DFT results

When LiIrIn2 (Fm-3m) is calculated with r²SCAN with spin–orbit coupling (remark: not checked against measurements), the electron-phonon mass enhancement parameter λ is 0.419, the transport EPC constant λ_tr is 0.405 and the logarithmically averaged phonon energy ħω_log is 10.0 meV. We ran r²SCAN with spin–orbit coupling on Ca2 Mg1 Pt2 (Immm) (remark: not checked against measurements) and found that its electron-phonon mass enhancement parameter λ is 0.240, its λ_tr along the a axis is 0.229, its transport electron-phonon coupling constant λ_tr along b is 0.253, its λ_tr along the c axis is 0.208 and its logarithmically averaged phonon energy ħω_log is 12.5 meV. We ran RPBE on rutile-type IrO₂ (remark: not checked against measurements) and found that its electron-phonon mass enhancement parameter λ is 0.161, its λ_tr along the a axis is 0.175, its λ_tr along the c axis is 0.164 and its logarithmically averaged phonon energy ħω_log is 45.3 meV. We ran r²SCAN with spin–orbit coupling on L12 TaRh₃ (Pm3̄m) (remark: not checked against measurements) and found that its electron-phonon mass enhancement parameter λ is 0.238, its transport EPC constant λ_tr is 0.240 and its logarithmically averaged phonon energy ħω_log is 20.8 meV. When Si1 Ta2 (I4/mcm) is calculated with PBEsol (remark: not checked against measurements), the electron-phonon mass enhancement parameter λ is 0.353, the λ_tr along the a axis is 0.370, the λ_tr along the c axis is 0.376 and the logarithmically averaged phonon energy ħω_log is 14.9 meV. We ran RPBE on YNi2Si2 (I4/mmm) (remark: not checked against measurements) and found that its electron-phonon mass enhancement parameter λ is 0.406, its λ_tr along the a axis is 0.453, its λ_tr along the c axis is 0.453 and its logarithmically averaged phonon energy ħω_log is 20.5 meV. When Li2RhGa (F-43m) is calculated with RPBE (remark: not checked against measurements), the electron-phonon mass enhancement parameter λ is 0.296, the transport EPC constant λ_tr is 0.308 and the logarithmically averaged phonon energy ħω_log is 15.7 meV. When CsCl-type LiPb is calculated with RPBE (remark: not checked against measurements; the phonons aren't converged; the lattice has imaginary phonons at 295 K in one or more functionals), the electron-phonon mass enhancement parameter λ is 0.867, the transport EPC constant λ_tr is 1.03 and the logarithmically averaged phonon energy ħω_log is 5.63 meV. Experimentally, Pb (Fm-3m) has an electron–phonon coupling constant of 1.55 (fcc). When fcc Pb is calculated with PBEsol (remark: not checked against measurements; the lattice has imaginary phonons at 295 K in one or more functionals), the electron-phonon mass enhancement parameter λ is 1.06, the transport EPC constant λ_tr is 0.884 and the logarithmically averaged phonon energy ħω_log is 5.52 meV. When Nb2B3 (Cmcm) is calculated with r²SCAN with spin–orbit coupling (remark: not checked against measurements), the electron-phonon mass enhancement parameter λ is 0.406, the λ_tr along the a axis is 0.421, the transport electron-phonon coupling constant λ_tr along b is 0.411, the λ_tr along the c axis is 0.396 and the logarithmically averaged phonon energy ħω_log is 35.5 meV. We ran r2SCAN on half-Heusler MgAuSn (F4̄3m) (remark: not checked against measurements) and found that its electron-phonon mass enhancement parameter λ is 0.315, its transport EPC constant λ_tr is 0.296 and its logarithmically averaged phonon energy ħω_log is 12.1 meV. We ran r²SCAN with spin–orbit coupling on cubic Laves phase Al₂Lu (Fd3̄m) (remark: not checked against measurements) and found that its electron-phonon mass enhancement parameter λ is 0.348, its transport EPC constant λ_tr is 0.359 and its logarithmically averaged phonon energy ħω_log is 19.8 meV. When Cu2 Ge1 Li1 (Fm3̄m) is calculated with r2SCAN (remark: not checked against measurements), the electron-phonon mass enhancement parameter λ is 0.375, the transport EPC constant λ_tr is 0.383 and the logarithmically averaged phonon energy ħω_log is 12.7 meV. We ran r2SCAN on MnP-type RhSi (remark: not checked against measurements) and found that its electron-phonon mass enhancement parameter λ is 0.324, its λ_tr along the a axis is 0.369, its transport electron-phonon coupling constant λ_tr along b is 0.308, its λ_tr along the c axis is 0.355 and its logarithmically averaged phonon energy ħω_log is 14.9 meV. We ran PBEsol on Ga2 Li1 Pt1 (Fm3̄m) (remark: not checked against measurements) and found that its electron-phonon mass enhancement parameter λ is 0.440, its transport EPC constant λ_tr is 0.434 and its logarithmically averaged phonon energy ħω_log is 11.4 meV. We ran r²SCAN with spin–orbit coupling on L11 PtCu (R-3m) (remark: not checked against measurements) and found that its electron-phonon mass enhancement parameter λ is 0.161, its λ_tr along the a axis is 0.179, its λ_tr along the c axis is 0.113 and its logarithmically averaged phonon energy ħω_log is 15.1 meV. When Ag2 Al1 Sc1 (Fm3̄m) is calculated with r2SCAN (remark: not checked against measurements), the electron-phonon mass enhancement parameter λ is 0.331, the transport EPC constant λ_tr is 0.359 and the logarithmically averaged phonon energy ħω_log is 11.6 meV. We ran r2SCAN on CaPt5 (P6/mmm) (remark: not checked against measurements) and found that its electron-phonon mass enhancement parameter λ is 0.376, its λ_tr along the a axis is 0.416, its λ_tr along the c axis is 0.401 and its logarithmically averaged phonon energy ħω_log is 9.78 meV. When Nb₂AlC MAX phase (P6₃/mmc) is calculated with RPBE (remark: not checked against measurements), the electron-phonon mass enhancement parameter λ is 0.364, the λ_tr along the a axis is 0.381, the λ_tr along the c axis is 0.355 and the logarithmically averaged phonon energy ħω_log is 25.3 meV. Experiment gives Mo3Ge (Pm-3n) an electron–phonon coupling constant of 0.46 (A15, by McMillan's formula, disordered sample, residual resistivity about 45 uohm cm, mu*=0.1). When A15 Mo₃Ge is calculated with RPBE (remark: not checked against measurements), the electron-phonon mass enhancement parameter λ is 0.483, the transport EPC constant λ_tr is 0.466 and the logarithmically averaged phonon energy ħω_log is 21.4 meV. When Au2 Nb1 (P6/mmm) is calculated with RPBE (remark: not checked against measurements; the lattice has imaginary phonons at 295 K in one or more functionals), the electron-phonon mass enhancement parameter λ is 0.312, the λ_tr along the a axis is 0.230, the λ_tr along the c axis is 0.793 and the logarithmically averaged phonon energy ħω_log is 13.0 meV. When C40 NbSi₂ (P6₂22) is calculated with r²SCAN with spin–orbit coupling (remark: not checked against measurements), the electron-phonon mass enhancement parameter λ is 0.371, the λ_tr along the a axis is 0.372, the λ_tr along the c axis is 0.333 and the logarithmically averaged phonon energy ħω_log is 28.1 meV. When Ag3 Pt1 (Pm3̄m) is calculated with PBEsol (remark: not checked against measurements), the electron-phonon mass enhancement parameter λ is 0.133, the transport EPC constant λ_tr is 0.126 and the logarithmically averaged phonon energy ħω_log is 11.8 meV. We ran RPBE on delta′-Al₃Li (remark: not checked against measurements) and found that its electron-phonon mass enhancement parameter λ is 0.390, its transport EPC constant λ_tr is 0.351 and its logarithmically averaged phonon energy ħω_log is 25.2 meV.